DFT results

Crystal	Symmetry	Case	Functional	Result	measured
CdSiN2	Pna2_1	-	r²SCAN	ρ 5.91 g/cm3; E_compound − E_competing phases 17 meV/atom; cohesive energy 4.55 eV/atom	-
alpha-Ta5Si3	I4/mcm	-	r²SCAN	ρ 13.02 g/cm3; E_compound − E_competing phases 52 meV/atom; cohesive energy 7.30 eV/atom; electronic DOS g(E_F) 0.40 per eV per atom	density = 13.1 g/cm³ (α)
Ba2ZnP2O8	P2_1/c	-	r²SCAN	ρ 4.44 g/cm3; E_compound − E_competing phases 85 meV/atom; cohesive energy 5.44 eV/atom	-
CaFe2B6	Immm	no spin	r²SCAN	ρ 4.58 g/cm3; cohesive energy 5.71 eV/atom; electronic DOS g(E_F) 0.43 per eV per atom	-
Mg2Al2Se3S2	P-3m1	-	r2SCAN+rVV10	ρ 3.39 g/cm3; E_compound − E_competing phases 1 meV/atom; cohesive energy 4.14 eV/atom	-
TaCuRb2S4	Fddd	-	r²SCAN	ρ 3.95 g/cm3; E_compound − E_competing phases -13 meV/atom; cohesive energy 4.43 eV/atom	-
Na2BeSiO4	Pca21	-	r²SCAN	ρ 2.93 g/cm3; E_compound − E_competing phases 8 meV/atom; cohesive energy 5.42 eV/atom	-
Fe2Ge3	R-3c	-	r²SCAN	ρ 7.04 g/cm3; E_compound − E_competing phases 243 meV/atom; cohesive energy 3.99 eV/atom; electronic DOS g(E_F) 0.70 per eV per atom	-
Al2Zn2Ca	I4/mmm	-	r²SCAN	ρ 3.93 g/cm3; E_compound − E_competing phases -37 meV/atom; cohesive energy 2.78 eV/atom; electronic DOS g(E_F) 0.34 per eV per atom	-
InHgPSe	Pmn2_1	-	r²SCAN	ρ 6.46 g/cm3; E_compound − E_competing phases 16 meV/atom; cohesive energy 2.53 eV/atom	-
PdRh	R-3m	-	r²SCAN	ρ 12.14 g/cm3; E_compound − E_competing phases 44 meV/atom; cohesive energy 4.73 eV/atom; electronic DOS g(E_F) 1.75 per eV per atom	-
Na2W2O7	Cmc21	-	r²SCAN	ρ 6.32 g/cm3; E_compound − E_competing phases 9 meV/atom; cohesive energy 5.78 eV/atom	-
Tb5PbTe4	I4/m	-	r2SCAN+rVV10	ρ 8.56 g/cm3; electronic DOS g(E_F) 0.41 per eV per atom	-
Sc8C5	C2/m	-	r2SCAN+rVV10	ρ 3.32 g/cm3; E_compound − E_competing phases 68 meV/atom; cohesive energy 6.12 eV/atom; electronic DOS g(E_F) 0.35 per eV per atom	-
Al2Cu9Y3	Immm	-	r2SCAN+rVV10	ρ 6.72 g/cm3; E_compound − E_competing phases 43 meV/atom; cohesive energy 4.40 eV/atom; electronic DOS g(E_F) 0.47 per eV per atom	-
Zn2Ho	Imma	-	r²SCAN	ρ 8.49 g/cm3; E_compound − E_competing phases -49 meV/atom; electronic DOS g(E_F) 0.51 per eV per atom	-
NbHfC	P4/nmm	nonmagnetic calculation	r²SCAN	ρ 10.72 g/cm3; cohesive energy 7.48 eV/atom; electronic DOS g(E_F) 0.568 per eV per atom	-
CaMgO2	Pmmn	-	r²SCAN	ρ 3.46 g/cm3; E_compound − E_competing phases 95 meV/atom; cohesive energy 5.37 eV/atom	-
RuBaB	P4/nmm	-	r²SCAN	ρ 5.36 g/cm3; E_compound − E_competing phases -4 meV/atom; electronic DOS g(E_F) 0.55 per eV per atom	-
NpCs2O4	I4/mmm	-	r2SCAN+U	ρ 6.57 g/cm3; E_compound − E_competing phases -101 meV/atom	-
MoBrCl3	P-1	-	r2SCAN+U+rVV10	ρ 3.63 g/cm3; E_compound − E_competing phases 125 meV/atom	-
Hg2Ge2As3P	C2	-	r²SCAN	ρ 6.77 g/cm3; E_compound − E_competing phases 40 meV/atom; cohesive energy 2.59 eV/atom; electronic DOS g(E_F) 0.00 per eV per atom	-
Ir4Ta11	P4_2/mnm	-	GGA-PBEsol	ρ 18.29 g/cm3; E_compound − E_competing phases 26 meV/atom; electronic DOS g(E_F) 0.62 per eV per atom	-
Ca2Ag3	Cmce	-	r²SCAN	ρ 5.47 g/cm3; E_compound − E_competing phases 30 meV/atom; cohesive energy 2.82 eV/atom; electronic DOS g(E_F) 0.45 per eV per atom	-
Ni2LaP2	I4/mmm	nonmagnetic calculation	r²SCAN	ρ 6.60 g/cm3; cohesive energy 5.06 eV/atom; electronic DOS g(E_F) 0.61 per eV per atom	-
Fe5Sr5O14	C2/m	-	r²SCAN	ρ 5.45 g/cm3; E_compound − E_competing phases 3 meV/atom; cohesive energy 5.33 eV/atom; electronic DOS g(E_F) 0.07 per eV per atom	-
AgAsS	Pnma	-	r2SCAN+rVV10	ρ 5.18 g/cm3; E_compound − E_competing phases 30 meV/atom; cohesive energy 3.20 eV/atom	-
SbSiTe3	R-3	-	r²SCAN	ρ 5.18 g/cm3; E_compound − E_competing phases -22 meV/atom; cohesive energy 2.95 eV/atom	-
NiSbSe	P2_13	-	r²SCAN	ρ 7.59 g/cm3; E_compound − E_competing phases -15 meV/atom; cohesive energy 3.55 eV/atom; electronic DOS g(E_F) 0.46 per eV per atom	-
Pt2Ni3	Cmmm	-	r²SCAN	ρ 14.87 g/cm3; E_compound − E_competing phases 9 meV/atom; cohesive energy 5.17 eV/atom; electronic DOS g(E_F) 1.13 per eV per atom	-
RbFe2P2	I4/mmm	no spin	r²SCAN	ρ 4.51 g/cm3; cohesive energy 3.76 eV/atom; electronic DOS g(E_F) 0.726 per eV per atom	-
TbSO3F	P2_1/m	-	r²SCAN	ρ 4.39 g/cm3; E_compound − E_competing phases 81 meV/atom	-